When clinopyroxene CaZnGe2O6 is calculated with r²SCAN, the Pugh's ratio B/G is 2.17, the longitudinal speed of sound is 6.02 km s⁻¹, the shear-wave speed c_s is 3.22 km s⁻¹, the mean sound speed is 3.59 km s⁻¹, the Debye temperature is 468 K and the minimum lattice thermal conductivity κ_min is 1.3 W/(m·K).

We ran r2SCAN+rVV10 on CdSb-type zinc monoantimonide and found that its electron mass parallel to the a-axis is 0.056 m₀, its effective electron mass in the b direction is 0.080 m₀ and its electron effective mass along c is 0.089 m₀. Experimentally, it has an electron mass of 0.15 m_e (density-of-states).

We ran HSE06 on Ba5Al2S8 (Cmce) and found that its computed E_g^dir is 3.65 eV and its computed electronic band gap E_g with SOC included is 3.65 eV.

We ran r2SCAN+rVV10 on triclinic C15H15Br2NO4 (P-1, no. 2) and found that its electron density-of-states effective mass is 7.7 m₀, its N_c at 300 K is 5.3e+20 cm^-3, its energy separation between the two lowest conduction bands is 0.01 eV, its hole effective mass is 11 m₀, its valence band DOS mass is 7.2 m₀ and its valence band effective density of states N_v at 300 K is 4.9e+20 cm^-3.

We ran r2SCAN+rVV10 on rhombohedral mercury tin arsenide (HgSn2As2) (R-3m, no. 166) and found that its average interband ε₂ between 800 and 2500 nm is 19.

When orthorhombic TaAl3 (tantalum trialuminide) (Pmmn, no. 59) is calculated with r²SCAN, the interband imaginary permittivity ε″ at 3 eV is 25 and the interband imaginary permittivity ε″ at 5 eV is 15.

When triclinic C4H12F2Ga2N2O8P2 (P-1, no. 2) is calculated with r2SCAN with spin–orbit coupling, the hole-band spin splitting is 0.00 meV, the linear-in-k valence-band spin-splitting parameter is 0.00 eV Å, the spin splitting of the conduction band is 0.00 meV and the conduction-band spin-splitting coefficient α is 0.00 eV Å.

When cubic intermetallic LaMgRh4 (F-43m, no. 216) is calculated with r²SCAN, the La 5d partial density of states at the Fermi level per eV per La atom is 0.46, the La 4f partial density of states at the Fermi level per eV per La atom is 0.047 and the Rh 4d partial density of states at the Fermi level per eV per Rh atom is 0.97.

When tetragonal intermetallic Zr3Pd2Zn (P4/mmm, no. 123) is calculated with r²SCAN, the formation energy is -0.49 eV atom⁻¹.

When monoclinic C7H12O6 (P21, no. 4) is calculated with r2SCAN+rVV10, the VB1–VB2 splitting is 0.00 eV.

We ran r²SCAN on tetragonal intermetallic YPd2Au (P4/mmm, no. 123) and found that its real dielectric function ε_1(633 nm) is 1.0 and its imaginary part of the dielectric function at 633 nm is 23.

We ran r²SCAN on the Mössbauer signal from 155Gd nuclei in tetragonal gadolinium titanium molybdenum oxide (Gd2TiMoO8) (I-4, no. 82) and found that its site-averaged isomer shift δ_IS (rel. to SmPd3 source) is 0.56 mm/s.

When cubic copper hafnium sulfide (CuHf2S4) (Fd-3m, no. 227) is calculated with r²SCAN, the Cu 3d partial density of states at the Fermi level per eV per Cu atom is 0.061, the Hf 5d partial density of states at the Fermi level per eV per Hf atom is 0.92 and the S 3p partial density of states at the Fermi level per eV per S atom is 0.084.

When rhombohedral intermetallic Ru2Pt3 (R-3m, no. 166) is calculated with r²SCAN, the CIE L* is 91, the CIELAB a* (+ red, − green) is 2, the b* value is 3 and the C* value in CIELAB color space is 4.

We ran r2SCAN+rVV10 on monoclinic intermetallic SnBi (C2/m, no. 12) and found that its Drude plasma frequency is 8.40 eV, its rms Fermi velocity ⟨v_F²⟩^(1/2) is 13.4 ×10⁵ m/s, its ρλ is 9.79 ×10⁻¹⁶ Ω m², its ω_p,min is 8.00 eV, its Drude plasma energy (maximum over directions) is 8.62 eV and its resistivity × MFP along the best axis is 9.00 ×10⁻¹⁶ Ω m².

When orthorhombic intermetallic Zr3Co2Ir (Cmmm, no. 65) is calculated with r²SCAN, the absorption cross section per unit volume of a small sphere in water from 400 to 700 nm is 12 μm²/μm³ and the absorption cross section per unit volume of a small sphere in water from 700 to 1350 nm is 6.5 μm²/μm³.

When monoclinic intermetallic Ca4RuAg (C2/c, no. 15) is calculated with r²SCAN, the ρλ along the worst axis is 39.6 ×10⁻¹⁶ Ω m².

When orthorhombic intermetallic YAg2Zn10 (Fmmm, no. 69) is calculated with r²SCAN, the mean net atomic charge of Y from Bader analysis is 1.65 e, the mean net atomic charge of Ag from Bader analysis is -0.45 e and the mean net atomic charge of Zn from Bader analysis is -0.07 e.

We ran r²SCAN on tetragonal intermetallic Sc4Ni3Al16 (P4/mmm, no. 123) (remark: metallic, and in good metals electrons carry most of the heat) and found that its Pugh's ratio B/G is 1.52, its longitudinal speed of sound is 7.49 km s⁻¹, its shear-wave speed c_s is 4.43 km s⁻¹, its mean sound speed is 4.91 km s⁻¹, its Debye temperature is 577 K and its minimum lattice thermal conductivity κ_min is 1.4 W/(m·K).

We ran r²SCAN on the Mössbauer signal from 119Sn nuclei in hexagonal intermetallic HoPtSn (P-62m, no. 189) and found that its δ_IS (Sn, rel. to CaSnO3 or SnO2) is 1.61 mm/s, its ΔE_Q(Sn) is -0.65 mm/s, its tin electric field gradient (V_zz) is 7.38 ×10²¹ V/m² and its asymmetry parameter of the electric field gradient at Sn is 0.59.

We ran r²SCAN on Ca3S2Cl2 (C2/m) and found that its band gap E_g neglecting spin-orbit coupling (r2SCAN) is 3.59 eV.

We ran r2SCAN+U shifted to the HSE06 gap on FeAuO4 (I41md) and found that its static index of refraction (electronic only) is 3.13, its optical permittivity ε_opt is 9.78, its real part of the complex refractive index at 589 nm is 3.99, its Δn (long-wavelength limit) is 0.188, its birefringence value (Δn) at λ = 589 nm is 0.065 and its energy at which direct absorption first reaches 1 per micrometre is 2.03 eV.

When Cs2NaTlSb2 (Ibam) is calculated with r2SCAN shifted to the HSE06 gap with spin–orbit coupling, the computed optical absorption onset relative to E_g is 0.49 eV, the energy at which direct absorption first reaches 10 per micrometre is 1.50 eV, the direct optical absorption coefficient α at λ = 589 nm is 30 per μm and the maximum theoretical PV efficiency for a 0.5-micrometer-thick absorber (direct absorption only) is 11.7 %.

When tetragonal ZrP2S6 (P42/m, no. 84) is calculated with GW (G0W0@r2SCAN), the computed E_g is 2.91 eV.

We ran r²SCAN on La2Rh2Sn (P4/mbm) and found that its total DOS at the Fermi energy calculated with SOC is 0.57 per eV per atom.

When monoclinic Rb2MoO4 (rubidium molybdate) (C2/m, no. 12) is calculated with r²SCAN, the valence-band hole effective mass at an angle of 32° to the reciprocal axis a* is 4.8 m₀, the hole effective mass m_h* at 32° from [001] is 7.0 m₀ and the effective mass of holes in the b direction is 12 m₀.

When NaLi5Sn4 (R3m) is calculated with r²SCAN, the total DOS at the Fermi energy calculated with SOC is 0.24 per eV per atom.

When orthorhombic intermetallic Nb2Ni2Sn (Cmmm, no. 65) is calculated with r²SCAN, the stiffness coefficient c11 is 286 GPa, the stiffness coefficient c12 is 126 GPa, the stiffness coefficient c13 is 149 GPa, the stiffness coefficient c22 is 301 GPa, the stiffness coefficient c23 is 102 GPa and the stiffness coefficient c33 is 223 GPa.

We ran r²SCAN on monoclinic titanium tungsten carbide (TiWC) (P21/c, no. 14) and found that its real dielectric function ε_1(633 nm) is 6.1 and its imaginary part of the dielectric function at 633 nm is 21.

When monoclinic thallium bismuth cadmium selenide (TlBiCdSe3) (P21/m, no. 11) is calculated with r2SCAN+rVV10, the number of electrons in occupied 6s states per Tl atom is 1.9, the thallium 6s band centre (filled states only, valence band top at zero) is -4.33 eV, the number of electrons in occupied 6p states per Tl atom is 1.0, the number of electrons in occupied 6s states per Bi atom is 2.0, the bismuth 6s band centre (filled states only, valence band top at zero) is -10.08 eV and the number of electrons in occupied 6p states per Bi atom is 2.3.

We ran r2SCAN+U+rVV10 on CuFeBr3Cl (P1) and found that its E(VB) − E(VB−1) in the spin channel of the valence-band maximum is 0.01 eV.

We ran r²SCAN on V2Rh3In (P4/mmm) and found that its d_NN(V–Rh) is 2.58 Å and its d_NN(Rh–In) is 2.85 Å.